MnCoPt2 (space group Pmmm, no. 47)
functional: PBEsol
net spin moment: 0.00 μB per atom

Fe4Co3Ni (space group Im-3m, no. 229)
functional: LDA
net spin moment: 2.03 μB per atom

WMn (space group Cmmm, no. 65)
functional: r2SCAN
net spin moment: 1.03 μB per atom

In4V2O7 (space group P-3m1)
functional: PBE+U
net spin moment: 0.00 μB per atom

NiBi (space group Fm-3m, no. 225), using the CuBi cell parameters
functional: PBE
net spin moment: 0.00 μB per atom

Sr2CuWO6 (space group Fm-3m), at 2 GPa
functional: r2SCAN
net spin moment: 0.10 μB per atom

HfWTi2O8 (space group Imm2, no. 44), ε_[010] = -2.4%, uniaxial
functional: WC
net spin moment: 0.16 μB per atom

Ag2MnSiO4 (space group P-3m1, no. 164), +4.5% (0001) biaxial strain
functional: PBE+U
net spin moment: 0.41 μB per atom

Ni2Cu3Al (space group Pm, no. 6)
functional: rSCAN
net spin moment: 0.14 μB per atom

Sn2SbVO6 (space group Pmm2, no. 25)
functional: SCAN
net spin moment: 0.10 μB per atom

Ba2FeNbO6 (space group I4/mmm, no. 139)
functional: PBEsol
net spin moment: 0.49 μB per atom

CoCu4In (space group Cmc21, no. 36)
functional: PBE
net spin moment: 0.00 μB per atom

DyLaNi2C4 (space group Amm2), +1.2% biaxial strain in the (001) plane
functional: PBEsol
net spin moment: 0.59 μB per atom

Co2Si5P7 (space group P21, no. 4)
functional: PBE
net spin moment: 0.00 μB per atom

Ti2Ta2Ni2C (space group I-4m2)
functional: PBE
net spin moment: 0.00 μB per atom

Hf4VCN4 (space group R3m, no. 160)
functional: TPSS
net spin moment: 0.13 μB per atom